Ga4AlN4P (space group #160), neutral missing Ga atom (site 1 of 4), 30-atom cell; DFT-PBEsol; largest host-atom relaxation distance: 0.672 Å
PbGeC2 (space group P-4m2), neutral H interstitial, 32-atom cell; DFT-PBEsol; largest host-atom relaxation distance: 0.473 Å
hcp Ir (space group P63/mmc), neutral Ir interstitial, 36-atom cell; DFT-PBE; largest host-atom relaxation distance: 1.113 Å
TiMoC (titanium molybdenum carbide) (space group #156), neutral Ti interstitial, 27-atom cell; DFT-PBEsol; largest host-atom relaxation distance: 0.226 Å
Au (space group Fm-3m), neutral H interstitial, 27-atom cell; DFT-PBEsol; largest host-atom relaxation distance: 0.094 Å
InAl2As3 (indium aluminum arsenide) (space group #156), neutral Li interstitial, 24-atom cell; DFT (LDA); largest host-atom relaxation distance: 0.101 Å
Ga3PO7 (space group #160), neutral missing O atom (2-fold site), 33-atom cell; DFT-PBE; largest host-atom relaxation distance: 0.491 Å
SrSnS3 (strontium tin sulfide) (space group #62), neutral Sn on the S site (next to 1 Sn), 40-atom cell; DFT-r2SCAN; largest host-atom relaxation distance: 0.409 Å